| formula | symmetry | functional | result | experimental value |
|---|---|---|---|---|
| TlSbS₂ | P2₁/c | r2SCAN+rVV10 | density 5.84 g/cm³; cohesive energy 3.21 eV/atom | TlSbS2 (weissbergite, P-1): density 5.79 g/cm³ |
| CaMg2WN4 | Pmn21 | r2SCAN meta-GGA | volume 14.0 Å³ per atom | - |
| VO2 | I4/m | r2SCAN+U | density 4.05 g/cm³; energy above competing phases 13 meV/atom | VO2 (P21/c): density 4.65 g/cm³ |
| Pt2SiS6 | C2/m | TASK | calculated excess of the least direct gap over the band gap in TASK 0.11 eV | - |